F out-diffusion at the Si/Ti-terminated Ti₅Si₃(0001) surface, least tightly bound of 5 adsorbed F per cell (10.4 per nm²), returning to its most stable surface site from its most stable site up to 2.15 Å below, with the others kept on the surface by r²SCAN+rVV10 + harmonic transition-state theory on rescaled rev-vdW-DF2 geometries and vibrations (remark: not checked against measurements; the slab may have a lower magnetic state) → log10 of the rate constant in s⁻¹ (200 °C) -14.6, log10 of the rate constant in s⁻¹ (300 °C) -9.8, log10 of the rate constant in s⁻¹ (400 °C) -6.5
tetragonal strontium titanium oxide, cadmium-on-titanium substitution, charge -1, spin 1/2, about C1 symmetry, nucleus: Ti with 6 O at 1.87 to 2.05 Å, 2.02 Å from the atom with the most spin by r²SCAN on HSE06 geometries (remark: this charge is never the stable one; some of the distortion may be the host's own) → quadrupole coupling eQVzz/h of ⁴⁷Ti -26.1 MHz, net spin on the atom (in its Voronoi cell) -0.025 electrons
rhombohedral ZnInGaO₄ (IGZO) (space group R3m, No. 160), sulfur-on-oxygen substitution, ordered structure, O site coordinated by 1 Ga and 3 Zn, neutral charge state by HSE06 (partly with r²SCAN force constants) + T-matrix (remark: not checked against measurements; the real, disordered material conducts heat much less well) → lowest resonant phonon-scattering frequency (sharp or broad, from the scattering phase shifts) 2.6 THz
HCO on CO-precovered Ir(111) (3.9 CO/nm²), supercell area of 1.03 nm² by r²SCAN+rVV10//rev-vdW-DF2 (remark: the same calculation in rev-vdW-DF2 missed its lab check on clean surfaces) → formation energy (against CH4(g), H2O(g) and H2(g)) 1.36 eV, change in adsorption energy from the clean surface (positive if weaker) 0.17 eV
HfO₂ (polar orthorhombic, No. 29) doped with Al and V on 3.12% and 3.12% of the cation sites respectively, no applied stress, one quasirandom Hf₃₀AlVO₆₄ supercell, single-domain homogeneous reversal by way of the T phase (P4_2/nmc) by r²SCAN+rVV10 (remark: the tetragonal structure is distorted) → volume per cation site (at the transition state) 33.20 Å³, calculated band gap (at the transition state) 2.46 eV
monoclinic HfO2 (space group P21/c), Mg on Hf's site next to a vacancy of O, on the O site with 3 Hf neighbours at a mean 2.08 Å, net spin 1 μB at charge +1 and 0 μB at charge 0 by HISS (remark: one charge is never the lowest (negative U); this method missed its lab check) → transition level above valence band (+1/0) 1.28 eV, transition level below conduction band (+1/0) 5.29 eV
one H atom on free-standing monolayer h-BN with a Stone–Wales defect, the relaxed defect's faces differ, one named the top side by transition-state theory on r²SCAN+rVV10 (remark: not checked against measurements; the atom heals the defect; the atom probably desorbs more easily than it passes; rough, by a factor of ten or more; no tunnelling) → log10 of the rate of crossing the barrier through the sheet in s⁻¹ (from where it lands from above, 25 °C) -11.7, log10 of the prefactor for crossing the barrier through the sheet in s⁻¹ (from where it lands from above, 25 °C) 12.1, log10 of the rate of crossing the barrier through the sheet in s⁻¹ (from where it lands from above, 400 °C) 2.2, log10 of the prefactor for crossing the barrier through the sheet in s⁻¹ (from where it lands from above, 400 °C) 12.8
(0001)-oriented α-Al₂O₃ with a hydroxylated surface (15.3 bridging OH sites/nm²), band of the scissor of CH2 bonded to C and Si (one mode per cell) at the reacting site after the step O-H* + Si(nPr)Cl3 → O-Si(nPr)Cl2* + HCl, 1.4 nm² surface cell by rev-vdW-DF2 (remark: not checked against measurements; the product may have lower forms) → infrared intensity (per cell, field normal to the surface) 1.2 km/mol
layered hexagonal (held flat) Al0.67Sc0.33N with P on 4.17% of the anion sites, stress-free, one quasi-random Al32Sc16P2N46 cell by HSE06 on r²SCAN+rVV10 geometries (remark: not checked against measurements) → energy relative to the wurtzite phase 149.2 meV per formula unit
a-In–Ga–Zn–O with cation ratio In:Ga:Zn = 2:3:1, O atom (neighbours Ga at 1.84 Å (which has 4 O), In at 2.02 Å (4 O), In at 2.08 Å (5 O); 2.44 Å from the defect) at an O vacancy holding one H (charge +1; as H on metal; the missing O was bonded to 3 In and 1 Ga; nearest metals In at 2.3 Å, In at 2.4 Å, Ga at 2.4 Å, In at 2.5 Å and Ga at 2.8 Å) by LAK ΔSCF on r²SCAN geometries (remark: not checked against measurements; a learned potential made the glass; without the cell's charged background, about 0.2 eV higher per unit of positive charge) → core-level O 1s binding-energy shift (relative to its element's mean in the defect-free film) 0.55 eV
atomic Al adsorbed on Al/Rh-terminated RhAl(110) precovered with 4.9 AlCl per nm², 1.01 nm² cell by rev-vdW-DF2 (remark: this method missed its lab check on clean surfaces) → formation energy (against Al(s)) -0.22 eV, change in adsorption energy from the clean surface (positive if weaker) 0.38 eV
one Cl atom on free-standing monolayer 1H-WS2 with one S vacancy in the upper face by r²SCAN+rVV10 (remark: r2SCAN+rVV10 missed the one such barrier measured; bonds of the sheet break open) → energy relative to the free atom (at the transition state for passing through) 5.04 eV, energy relative to ½ Cl2 (at the transition state for passing through) 6.33 eV, energy relative to an adatom on the pristine sheet (at the transition state for passing through) 5.84 eV
OH-terminated amorphous SiO₂ (4.1 OH nm⁻²), band of the bend of OH bonded to Si (mixed with the motion of the slab's own bonds; the lower in wavenumber of 2 such; one mode per cell) at the reacting site before the step O-H* + SiCl4 → O-SiCl3* + HCl, 1.5 nm² surface cell by DFT (PBEsol) (remark: not checked against measurements; one small patch, and a learned potential made the glass; less sure, as it couples to atoms that were held) → infrared intensity (per cell, field normal to the surface) 21 km/mol
GeCl₄ adsorbed on the clean m-ZrO₂(1̄11) surface, coverage 0.75 per nm², reacted: split into GeCl3 (on O and Zr) and Cl (on Zr), 1 Ge-Cl bond opened by rev-vdW-DF2//r²SCAN+rVV10 (remark: not checked against measurements; other products may be lower) → reactive adsorption energy from the gas (negative if exothermic) -2.06 eV
tetragonal ordered Mg₀.₅Zn₀.₅Se (space group P4̄m2, No. 115), antimony-on-zinc substitution, ordered alloy, at the chemical-potential limit that minimizes the defect formation energy, μ_Sb = 0 eV and μ_Zn = -1.18 eV referenced to the elements by r²SCAN+rVV10 with HSE06 band edges (remark: not checked against measurements) → formation energy with Fermi level at valence band top (charge +2) -0.56 eV, formation energy with Fermi level at valence band top (charge +1) -0.14 eV, formation energy with Fermi level at valence band top (charge 0) 1.86 eV, formation energy with Fermi level at valence band top (charge -1) 4.43 eV, formation energy with Fermi level at valence band top (charge -2) 7.67 eV, formation energy with Fermi level at valence band top (charge -3) 11.30 eV
AlN with dual cation substitution by Mg (8.33%) and Ti (8.33%) in the layered-hexagonal (h-BN-type) phase, layers held planar, in-plane lattice fixed to that of wurtzite (0001) at +2% biaxial strain, one Al₄₀Mg₄Ti₄N₄₈ special quasirandom structure by r²SCAN+rVV10 → mean Bader charge of Al 2.53 e, mean Bader charge of Mg 1.70 e, mean Bader charge of Ti 2.06 e, mean Bader charge of N -2.42 e
GaAs (space group F-43m), in shear on (111) along [1-10], other stresses relaxed by DFT (PBEsol) → true shear stress (at 1.4% shear strain) 0.50 GPa, true shear stress (at 3.5% shear strain) 1.23 GPa, true shear stress (at 7% shear strain) 2.41 GPa, true shear stress (at 10.5% shear strain) 3.47 GPa, true shear stress (at 14% shear strain) 4.40 GPa, true shear stress (at 17.5% shear strain) 5.14 GPa
hydroxylated bixbyite In₂O₃(111), OH_br density = 3.4 nm⁻² (br = bridging), reaction O-GaEt2* + H2O → O-GaEt(OH)* + C2H6 (co-reactant's ligand exchange; following O-H* + GaEt3 → O-GaEt2* + C2H6; the grafted Ga is bonded to one O and one OH of the surface), 1.78 nm² supercell by r²SCAN+rVV10 (remark: this method missed its lab check on barriers; a higher saddle may lie on the way; the barrier may be largely the molecule's release from another site) → activation barrier (from the adsorbed state) 1.30 eV, transition-state energy (relative to the separated reactants) 0.14 eV, reverse barrier (from the adsorbed products) 1.34 eV
SiH₄ on the Si-terminated TiSi₂(111) slab (Strukturbericht C54, initial I adatom density 6.6 per nm²), supercell area of 1.36 nm² by rev-vdW-DF2 (remark: this method missed its lab check on clean surfaces; the surface itself rearranges; an adsorbed state may be short-lived; a pose with a barely broken bond is lower) → change in adsorption energy from the clean surface (positive if weaker) 0.00 eV
V_O + S near the interface of a-Al₂O₃ on a-InGa₃Zn₂O₈, in the amorphous Al₂O₃, 0.7 Å away from interface 1 by HISS (remark: one site in one model; shallow levels aren't counted; the passivant doesn't stay bonded at the defect; the defect moves or rebonds away from this site; includes a wider rearrangement of the stack; a more oxidized form may be more stable; its depth differs with its charge) → stable charge with the Fermi level at the VBM of amorphous InGa3Zn2O8 6 e
amorphous In-Ga-Zn oxide (In:Ga:Zn = 3:2:1), Zn atom (bonded to 4 O; 3.56 Å from the defect) at an O vacancy holding one H (charge -1; as H on metal; the missing O was bonded to 2 In and 1 Ga; nearest metals Ga at 1.7 Å, In at 1.8 Å, In at 2.2 Å, Ga at 3.1 Å and Ga at 3.4 Å) by r2SCAN meta-GGA (remark: not checked against measurements; a learned potential made the glass; it may ionize in a larger cell; metals trap two of the electrons, and in HSE06 such forms are almost never as stable as charge +1; without the cell's charged background, about 0.2 eV higher per unit of positive charge; with the core hole its sign may differ) → initial-state Zn 1s binding-energy shift (relative to its element's mean in the defect-free film) 0.02 eV, initial-state Zn 1s binding-energy shift (relative to the same atom without the defect) -0.13 eV
reaction NO* → N* + O* on Al/Cu-terminated η2-CuAl(001) (axes b < c < a) by rev-vdW-DF2 → N-O distance in the transition state (breaking bond) 1.84 Å, magnitude of the transition state's imaginary frequency (rigid slab) 454 cm-1, net Bader charge on the adsorbate in the transition state -2.48 e, zero-point correction to the forward barrier -0.03 eV
an N vacancy near the interface of pseudomorphic Al0.5Ga0.5N on GaN(0001), 6.1 Å into the GaN from interface 2, the N face, (000-1), of GaN against Al0.5Ga0.5N, at a site bonded to 4 Ga by HSE06 hybrid DFT (remark: one site in one model; this method missed its lab check) → vertical level above valence band of GaN (charge 0 to -1) 3.84 eV, relaxation energy after the vertical transition (charge 0 to -1) 0.68 eV, vertical level above valence band of GaN (charge -1 to 0) 2.40 eV, relaxation energy after the vertical transition (charge -1 to 0) 0.76 eV, mass-weighted displacement ΔQ between the charge states (0/-1) 3.0 amu^½ Å
Mo(PF₃)₆ on H-precovered Mo(110) (4.6 H/nm²), supercell area of 1.75 nm² by optB88-vdW//rev-vdW-DF2 (remark: the same calculation in rev-vdW-DF2 missed its lab check on clean surfaces; a ligand is bound by another atom than usual) → adsorption energy (negative if bound) -0.91 eV